First-principles data

| formula | space group | system | method | remark | result |
|---|---|---|---|---|---|
| a-InGaZnO$_{4}$ at a low density of 4.75 g/cm³ | - | O atom (neighbours Zn at 2.01 Å (which has 4 O), Ga at 2.02 Å (3 O), In at 2.21 Å (5 O), In at 2.21 Å (4 O); 2.51 Å from the defect) at an O vacancy (charge 0; the missing O was bonded to 2 In and 1 Ga; nearest metals Ga at 1.4 Å, In at 1.7 Å, In at 2.3 Å, Ga at 3.3 Å and Zn at 3.8 Å), broadening of 1 eV, energy axis shifted so the ZnO peak matches experiment | r²SCAN with a full core hole | not checked against measurements; a learned potential made the glass | peak cross-section of the O K-edge absorption (1st of 5 peaks) 0.88 Mb; peak cross-section of the O K-edge absorption (2nd of 5 peaks) 0.89 Mb; peak cross-section of the O K-edge absorption (3rd of 5 peaks) 0.56 Mb; peak cross-section of the O K-edge absorption (4th of 5 peaks) 0.41 Mb; peak cross-section of the O K-edge absorption (5th of 5 peaks) 0.42 Mb |
| clean Si$_{0.5}$Ge$_{0.5}$(100) with the p(2×2) buckled-dimer reconstruction | - | one impact of a neutral 50 eV Ar atom, impact at θ$_{i}$ = 75°, aimed 1.37 Å off Ge lying 1.4 Å below the top and 1.78 Å off Si lying 0.9 Å below the top, slab held at 0 K, depths counted downward from the highest host atom, negative above it | r²SCAN molecular dynamics | one trajectory, not a mean | depth of the projectile (at 0.8 fs) -3.37 Å; depth of the projectile (at 5 fs) -3.20 Å; depth of the projectile (at 9.2 fs) -3.03 Å; depth of the projectile (at 13.4 fs) -2.86 Å; depth of the projectile (at 17.6 fs) -2.70 Å; depth of the projectile (at 21.8 fs) -2.53 Å |
| α-Ga2O3 | R-3c | C on O's site, with the pure elements as reservoirs | r²SCAN with HSE06 band edges | an unsure finite-size correction; not checked against measurements | formation energy with Fermi level in mid gap 6.70 eV; most stable charge with Fermi level in mid gap 4 e |
| reaction Ir(hfac)(CO)2* → Ir(hfac)(CO)* + CO* on Ir(211) precovered with 1.1 hfac per nm² | - | 1.82 nm² cell, hfac: hexafluoroacetylacetonate | optB88-vdW//rev-vdW-DF2 | the same calculation in rev-vdW-DF2 missed its lab check on clean surfaces' barriers | activation barrier from the adsorbed reactant 0.01 eV; energy of the transition state relative to the gas-phase reactant -3.98 eV; energy of the transition state less that on the clean surface, both relative to the gas 0.12 eV |
| aqueous cleavage of the Si-Si bond of SiF3-SiH2CH3 (a cluster model of carbon-doped silicon) by F⁻ | - | associative attack at 1 molar etchant, with 3 more water molecules included explicitly | ωB97M-V/SMD//B3LYP-D4 | this method missed its lab check; the change with temperature is unreliable | Gibbs energy barrier at 80 °C (largest rise from the reactants or any minimum reached first) 101.0 kJ/mol; log10 of the Eyring rate per bond in s⁻¹ (80 °C, 1 mol/L of etchant) -2.1 |
| conversion of gaseous RhH(PF$_{3}$)$_{4}$ + 1/2 O$_{3}$ into solid rhodium and the gaseous by-products 4 PF$_{3}$ + 1/2 O$_{2}$ + 1/2 H$_{2}$O | - | - | r²SCAN+rVV10//rev-vdW-DF2 | this method missed its lab check, putting depositions too far uphill | electronic reaction energy 0.64 eV; reaction free energy with each gas at 1 bar (200 °C) -2.14 eV; reaction free energy with each gas at 1 bar (300 °C) -2.68 eV; reaction free energy with each gas at 1 bar (400 °C) -3.21 eV |
| amorphous SiO$_{2}$ bearing 2.1 trimethylsiloxy groups and 2.1 OH groups per nm² | - | etch step (*O)3Si(OH) + HF(g) + NH3(g) → (*O)2SiF(OH) + *OH + NH3(g) (HF breaking the Si-O back bond, with NH3 as the proton's relay), Si site with initial Si-O bond lengths of 1.60, 1.61, 1.62 and 1.65 Å, cleavage of the 1.61 Å bond, 1.45 nm² surface cell | HSE06-D3(BJ)//r²SCAN+rVV10 with a CCSD(T) cluster correction | not checked against measurements; one patch of a glass that a learned potential made; one site of one small amorphous model | reaction energy (from the separated reactants to the separated products) 0.86 eV; reaction energy (from the separated reactants to the adsorbed products, before desorption) 0.34 eV |
| diamond cubic Si | Fd-3m | interstitial Ti, charge 0, spin 1, about C3v symmetry, nucleus: Si with 4 Si at 2.36 Å, 5.96 Å from the atom with the most spin, mean of 3 alike | DD-PBE0 on HSE06 geometries | the ground state is unsure; the isotropic part lacks core polarization | isotropic ²⁹Si hyperfine coupling a 3.30 MHz; axial ²⁹Si hyperfine coupling b (A∥ = a + 2b) -0.10 MHz |
| reaction Ti(N(CH3)2)2Cl2* → Ti(N(CH3)2)2Cl* + Cl* on Al-terminated γ-TiAl(110) precovered with 5.8 C2H5 per nm² | - | slab area 1.37 × 10⁻¹⁴ cm² per cell | rev-vdW-DF2 | this method missed its lab check on clean surfaces' barriers; the surface itself rearranges; the barrier may be too high, as the path starts above the reactants' lowest state; the program warned about an electronic state; the layer rearranges into a higher form than its reference, and a lower one may exist; may include a further rebuilding of the surface | activation barrier from the adsorbed reactant 1.20 eV |
| rutile germanium dioxide | P4$_{2}$/mnm | Ta-for-Ge substitution (Ta$_{\mathrm{Ge}}$), most stable geometry for each charge state | DD-r²SCAN | the supercell may bias an open shell's anisotropy; not checked against measurements | lowest principal value of the elastic dipole (positive if it expands the crystal) (charge 0) 8.1 eV; middle principal value of the elastic dipole (positive if it expands the crystal) (charge 0) 16.3 eV; highest principal value of the elastic dipole (positive if it expands the crystal) (charge 0) 23.8 eV |
| cleavage of CH$_{3}$F* into CH$_{3}$* and F* on Al/Cu-terminated η2-CuAl(001) (setting with b shortest and a longest) | - | - | harmonic transition-state theory on r²SCAN+rVV10//rev-vdW-DF2 | the same calculation in rev-vdW-DF2 missed its lab check on barriers | log10 of the forward rate constant in s⁻¹ (200 °C) 9.2; log10 of the forward rate constant in s⁻¹ (300 °C) 9.9; log10 of the forward rate constant in s⁻¹ (400 °C) 10.4; log10 of the backward rate constant in s⁻¹ (300 °C, per site at unit coverages) -14.3; log10 of the reaction probability per collision from the gas (300 °C) -1.4 |
| diamond-cubic Ge | Fd-3m | Ir on Ge's site, in its lowest form at each charge | HSE06 hybrid DFT | the spin is unsure | transition level above valence band (0/-1) 0.52 eV; pressure coefficient of the transition level's height above the valence band (0/-1) -1 meV/GPa; pressure coefficient of the transition level's depth below the conduction band (0/-1) 52 meV/GPa |
| α-Al2O3 | R-3c | Tc on Al's site, charge -1, spin 1/2, about C3 symmetry, nucleus: O with 4 Al at 1.83 to 2.01 Å, 4.4 Å from the atom with the most spin, mean of 3 alike | r²SCAN on HSE06 geometries | in a test radical the isotropic part was over 25% off the all-electron value | isotropic ¹⁷O hyperfine coupling a -1.83 MHz; axial ¹⁷O hyperfine coupling b (A∥ = a + 2b) -0.32 MHz |
| amorphous Ta2O5 | - | reaction Ta-O + H2S → Ta-SH + H-O of one molecule with one Ta-O bond, at one 1.94 Å bond picked for a low product, with the attacked Ta bonded to 6 O, and the leaving O to 2 Ta at an angle of 133° to the bond, in the product | r²SCAN+rVV10 | a learned potential made the glass; other bonds change too; the attacked bond doesn't fully break | Bader charge of the attacked Ta 2.94 e; Bader charge of the leaving O -1.26 e; Bader charge of the molecule's S -0.52 e; Bader charge of the transferred H 0.66 e |
| indium on the hafnium site near the interface of a-HfO$_{2}$ on a-InGaZn$_{4}$O$_{7}$ | - | a-HfO$_{2}$, 2.0 Å from interface 2, 8-fold O-coordinated site, E$_{F}$ = VBM of a-InGaZn$_{4}$O$_{7}$, μ referenced to tetragonal In and hcp Hf | HISS | one site in one model; a hybrid's energy for a metal is a doubtful reference; not checked against measurements | formation energy (charge +1) 6.42 eV |
| near-interface V_O–F defect in the HfO$_{2}$/GaN(0001) stack | - | depth 0.8 Å in a-HfO$_{2}$ from interface 1 with the Ga face (0001) of GaN | HSE06 hybrid DFT | one site in one model; includes a wider rearrangement of the stack; a lower structure may be missing; not checked against measurements | binding energy (positive if bound) relative to a free F atom (Fermi level at the VBM of GaN) 4.43 eV; binding energy (positive if bound) relative to a free F atom (Fermi level at mid-gap of GaN) 6.04 eV |